Computed values

Compound, Space group, System, Method, Remark, Result, measured
rhombohedral silver antimonate, R-3c, -, DFT-r2SCAN, -, density 7.75 g/cm³; energy above competing phases 87 meV/atom; cohesive energy 3.85 eV/atom, -
ScZrIr2, P4/mmm, -, HSEsol, -, density 12.92 g/cm³; energy above competing phases 52 meV/atom, -
cubic ordered In0.25Ga0.75Sb, P-43m, -, HSE06 with spin-orbit coupling, -, calculated band gap 0.28 eV, "In0.25Ga0.75Sb (alloy, F-43m): band gap 0.5 eV (polycrystal, 300 K, electrical and optical)"
rhombohedral RhBO3, R-3c, "(10-14) face, slab: large", the study of adsorption in HSE06 (starting from r2SCAN's structures), -, adsorption energy of OH by HSE06 0.65 eV, -
cubic K2LiGdH6 (potassium lithium gadolinium hydride), Fm-3m, -, r2SCAN+rVV10, -, formation energy -0.33 eV/atom, -
tetragonal Ba4SrGe3 (barium strontium germanide), I4/mcm, (001) face, DFT-PBEsol, -, work function 3.07 eV, -
triclinic Ba12Zn11PdZr2S28, P1, -, HSEsol, -, calculated least direct gap 2.07 eV; calculated band gap with spin-orbit coupling 2.02 eV; density 4.58 g/cm³; energy above competing phases 33 meV/atom, -
monoclinic Ba6Lu3Cu4InO10Se4, Cm, (100) face, DFT-r2SCAN, may be polar, surface energy 0.77 J/m2, -